Y6SbS6 (space group R-3) by DFT (r2SCAN) => formation energy per atom -2.17 eV per atom
Li4C4As (space group P2_1/m) by DFT (r2SCAN) => formation energy per atom -0.31 eV per atom
Mg2W3O8 (space group P63mc) by r2SCAN+U => formation energy per atom -2.32 eV per atom
YAgZnTe3 (space group R3m) by DFT (r2SCAN) => formation energy per atom -0.90 eV per atom
Cu7Co6ScO14 (space group R-3) by r2SCAN+U => formation energy per atom -1.27 eV per atom
ordered Hf1.5Zr0.5B3 (space group Amm2) by DFT (r2SCAN) => formation energy per atom -0.96 eV per atom
Nb3TeIBr3Cl3 (space group P3m1) by r2SCAN+rVV10 => formation energy per atom -1.23 eV per atom
CuAuSe3S (space group P2_1/m) by DFT (r2SCAN) => formation energy per atom -0.11 eV per atom